{"formula": "the reaction Rh(acac)(cod)* → Rh(CH3C(O)CHC(CH2)O)(cod)* + H* on Rh(111) precovered with 5.1 O per nm²", "case": "1.57 nm² cell, acac: acetylacetonate, cod: 1,5-cyclooctadiene", "xc": "RPBE//rev-vdW-DF2", "remark": "the reactant is unbound in this method, so this means little", "activation barrier from the adsorbed reactant [eV]": 0.50}
{"formula": "the reaction cyclo[CCHCHCHCH]* → cyclo[CCCHCHCH]* + H* on Ir(100)", "xc": "rev-vdW-DF2", "remark": "this method missed its lab check", "activation barrier from the adsorbed reactant [eV]": 0.54}
{"formula": "reaction Al(dmap)Cl* → AlCl* + dmap* on Al-terminated Ni2Al3(10-11)", "case": "dmap: 1-dimethylamino-2-propoxide", "xc": "rev-vdW-DF2", "remark": "this method missed its lab check; DFT didn't follow the whole path", "activation barrier from the adsorbed reactant [eV]": 1.23}
{"formula": "CH3CH2OH* → CH3CH2O* + H* on Ru(0001) with 1.9 chd per nm²", "case": "1.59 nm² cell, chd: 1,3-cyclohexadiene", "xc": "optB88-vdW//rev-vdW-DF2", "remark": "the same calculation in rev-vdW-DF2 missed its lab check on clean surfaces' barriers", "activation barrier from the adsorbed reactant [eV]": 0.60, "reverse activation barrier from the separately adsorbed products [eV]": 1.16}
{"formula": "the reaction MoO2(acac)2* → MoO2(acac)* + acac* on Mo(321) precovered with 5.4 CO per nm²", "case": "1.67 nm² cell, acac: acetylacetonate", "xc": "RPBE//rev-vdW-DF2", "remark": "the surface itself rearranges; the layer rearranges into a higher form than its reference, and a lower one may exist; DFT didn't follow the whole path", "activation barrier from the adsorbed reactant [eV]": 0.84, "energy of the transition state relative to the gas-phase reactant [eV]": -0.33}
{"formula": "SiH4* dissociation into SiH3* and H* on Si-terminated Mo3Si(110) with 8.9 preadsorbed Cl atoms per nm²", "case": "supercell area of 1.35 nm²", "xc": "RPBE//rev-vdW-DF2", "remark": "the layer rearranges into a higher form than its reference, and a lower one may exist", "activation barrier from the adsorbed reactant [eV]": 2.08, "reverse activation barrier from the separately adsorbed products [eV]": 0.65, "energy of the transition state relative to the gas-phase reactant [eV]": 2.12}
{"formula": "surface reaction RuCl(CO)2_ads → Ru(CO)2_ads + Cl_ads on RuAl(110), Al/Ru termination", "xc": "optB88-vdW//rev-vdW-DF2", "remark": "the same calculation in rev-vdW-DF2 missed its lab check", "activation barrier from the adsorbed reactant [eV]": 0.37}
{"formula": "the reaction CoCp(CO)2* → CoCp(CO)* + CO* on Si-terminated CoSi2(111) precovered with 6.1 I per nm²", "case": "1.49 nm² cell", "xc": "r2SCAN+rVV10//rev-vdW-DF2", "remark": "the same calculation in rev-vdW-DF2 missed its lab check on clean surfaces' barriers; the layer rearranges into a higher form than its reference, and a lower one may exist; the search may have missed a lower arrangement of the layer", "activation barrier from the adsorbed reactant [eV]": 0.70, "energy of the transition state relative to the gas-phase reactant [eV]": 0.11}
{"formula": "the reaction CH3NH* → CH2NH* + H* on Al/Cu-terminated θ-CuAl2(101)", "xc": "rev-vdW-DF2", "remark": "this method missed its lab check", "activation barrier from the adsorbed reactant [eV]": 1.41}
{"formula": "dissociation of adsorbed C2H5 into adsorbed C2H4 and H on Mo/Si-terminated tetragonal MoSi2(110)", "xc": "optB88-vdW//rev-vdW-DF2", "remark": "the same calculation in rev-vdW-DF2 missed its lab check", "activation barrier from the adsorbed reactant [eV]": 0.68}
{"formula": "reaction Hf(N(CH3)2)3(NH3)(Cp)* → Hf(N(CH3)2)3(Cp)* + NH3* on Hf/N-terminated HfN(100)", "xc": "r2SCAN+rVV10//rev-vdW-DF2", "remark": "the same calculation in rev-vdW-DF2 missed its lab check", "activation barrier from the adsorbed reactant [eV]": 0.18}
{"formula": "surface decomposition of CH2CCHCCH* to CH2CCHCC* + H* on the Al termination of NiAl(100)", "xc": "optB88-vdW//rev-vdW-DF2", "remark": "the same calculation in rev-vdW-DF2 missed its lab check", "activation barrier from the adsorbed reactant [eV]": 1.33, "energy of the transition state relative to the gas-phase reactant [eV]": -3.22}